First-principles data

Ta2AuAl (I4/mmm) was studied in r2SCAN meta-GGA, where its volume per atom equals 16.8 Å3/atom.
χ-WCo3 was studied in HSEsol, where its theoretical band gap equals 0.00 eV.
Within DFT (PBEsol), Zr3B2 (P4/mbm) is found to have a lowest optical-branch frequency at the BZ center (negative for an imaginary mode) of 100.6 1/cm.
Mn2Fe2Ni3 (R3m) was studied in MEAM (force field), where its VRH shear modulus G equals 57.40 GPa, its Young's modulus (Voigt–Reuss–Hill average) equals 154.4 GPa, its elastic constant C11 equals 270.3 GPa, its elastic constant C12 equals 128.0 GPa, its elastic constant C13 equals 107.3 GPa and its elastic constant C33 equals 266.4 GPa.
CrSCl (Pmmn) (+1% biaxial strain in the (001) plane) was studied in rev-vdW-DF2, where its a-axis lattice constant equals 3.461 Å, its b-axis length equals 4.775 Å, its cell length c equals 7.237 Å, its ρ equals 3.318 g/cc, its average nearest-neighbour interatomic distance equals 2.368 Å and its distance from chlorine to the closest atom in its first coordination shell equals 2.365 Å.
Within DFT (PBEsol), Cs2TiI6 double perovskite is found to have a volume per atom of 40.5 Å3/atom.
Within WC, PbCoS2 (P4/nmm) (remark: doubtful: it includes the strain energy of another functional's geometry) is found to have a formation energy of -0.38 eV/atom.
Within SevenNet-0 (machine-learned potential), AuTaH6 (R-3m) (remark: doubtful: it relaxed to a cell whose proportions differ from the given one's by over 8%) is found to have a lowest optical-branch frequency at the BZ center (negative for an imaginary mode) of -1052 1/cm.